Simulation summary

| crystal | case | functional | remark | rigid separation energy of neutral SiCl from the surface (no atoms relaxed) [eV] |
|---|---|---|---|---|
| Cl-terminated Si(111) (one Cl per surface Si atom) | recoil ejection of SiCl from the surface, surface-normal impulse toward the vacuum on all of SiCl, linked to the slab by 3 Si–Si bonds, its Si located 2.06 Å below the uppermost atom, 1.15 nm² cell at 0 K | HSE06 on r2SCAN geometries | the same calculation in r2SCAN missed its lab check on differences between elements' cohesive energies | 6.22 |